First-principles data

Ti5Al2C3 MAX phase, point defect In_Al, 25% In substitution; SCAN; mean density of states in a window of roughly ±0.4 eV centred on EF 0.325 states/eV per atom
Pb4CdTe5 in Immm; r2SCANh; calculated Eg 0.65 eV
LiSnBr3 in Cmc21, sheet, 1 layer; DFT (LDA); CBM effective mass 0.43 m_0
EuFe2Si2 in I4/mmm; DFT-HSE06; mean density of states in a window of roughly ±0.4 eV centred on EF 0.509 states/eV per atom; DOS spin polarization near EF 14.10 %; largest on-site spin moment 6.862 μ_B
Ba2LaRhO6 in Fm-3m; DFT-r2SCAN; total magnetic moment per atom 0.20 Bohr magnetons per atom
V4WRu (100) surface in Cmmm, film thickness 4.2 Å; optB88-vdW; electron work function 4.77 eV
CuInSn (101) surface in P42/mmc, film thickness 14.6 Å; DFT-HSE06; electron work function 4.20 eV
Ti4MoCo3 (110) surface in P4/mmm, film thickness 6.4 Å; r2SCAN+rVV10; electron work function 4.39 eV
Pd2AuCuSn4 in P-3m1; DFT-PBEsol; incompressibility 107 GPa
Pb2SeTe in R3m, Sb substituting for Se, 1 in 7; DFT-HSE06 (remark: doubtful: it includes the strain energy of another functional's geometry); ΔE_sub 1.93 eV
Ni5PdSi3 in Amm2; DFT-PBEsol (remark: doubtful: the cell and its end members may not have kept one structure); mixing energy relative to Pd2Si and Ni2Si in the P-62m structure 47.87 meV per atom
Nb5W3 (110) surface in P4/mmm, film thickness 11.4 Å; DFT-r2SCAN; mean density of states in a window of roughly ±0.2 eV centred on EF 0.899 states/eV per atom
CuHgF5 in C2/m, point defect Zn_Cu, 1 in every 4 substituted; DFT-r2SCAN; cell parameter a 7.610 Å; lattice constant b 8.019 Å; c-axis length 3.822 Å; average distance from the dopant site to its 6 nearest neighbors 1.974 Å; ΔV_atom/V_atom 0.296 %
CoSbP in P21/c; sX-LDA; calculated Eg 0.00 eV
IrNi3 (110) surface in P4/mmm, film thickness 9.2 Å; DFT-PBEsol; electron work function 5.27 eV
Cd4SnS4Se (11-20) surface in R3m, film thickness 5.8 Å; DFT (LDA) (remark: doubtful: it includes the strain energy of another functional's geometry); surface energy σ 0.87 J/m2
CdZn5SeTe5 in P3m1, I substituting for Se, 1 in 4; r2SCAN50; calculated E_LUMO − E_HOMO 1.789 eV; largest on-site spin moment 0.054 μ_B
Y3Ag2In in P4/mmm; HSE03; calculated Eg 0.00 eV
MnFe8 (110) surface in I4/mmm, film thickness 11.8 Å; DFT-HSE06; total magnetic moment per atom 2.87 Bohr magnetons per atom
Ni3AuInBi in P3m1; SevenNet-0 (machine-learned potential); incompressibility 121 GPa
MgScPdNi in F-43m, neutral Mg vacancy, 32-atom cell, from the pure elements; DFT (LDA) (remark: doubtful: it includes the strain energy of another functional's geometry); formation energy 2.70 eV
Pd5BiAs in P4/mmm, neutral point defect As_Bi, 28-atom simulation cell; optB88-vdW; mean density of states in a window of roughly ±0.4 eV centred on EF 0.534 states/eV per atom
Ra2IrNiO6 in Fm-3m, neutral Ni interstitial, 30-atom cell; DFT-r2SCAN; M_tot per cell 13 μ_B; largest on-site spin moment 1.735 μ_B
Zr2VPdN in P4/mmm; HISS (remark: doubtful: the cells may be in different spin or electronic states, so their differences needn't come from the stated change); mean density of states in a window of roughly ±0.4 eV centred on EF 0.523 states/eV per atom